With DFT-PBEsol, we obtain for FeCoGa₂ in P4/mmm, No. 123 an electronic density of states near the Fermi level (within about 0.2 eV) of 0.739 states/eV per atom, a Fermi-surface average of v_F of 2.680 10⁵ m/s, a spin polarization ratio near the Fermi energy of -50.85 % and a largest single-site spin moment (m_max) of 0.487 μB.